| formula | symmetry | functional | result |
|---|---|---|---|
| K5Ni2F11 | P4mm, tetragonal | r²SCAN+U | largest atomic moment 0.94 μB; magnetisation 0.00 T; lead of parallel spins over the best other order -75 meV per magnetic atom |
| CeOsSi | P4/nmm, tetragonal | r²SCAN | largest atomic moment 0.81 μB; magnetisation 0.00 T; size of the spin polarisation at Fermi level 0.0 %; lead of parallel spins over the best other order -2 meV per magnetic atom |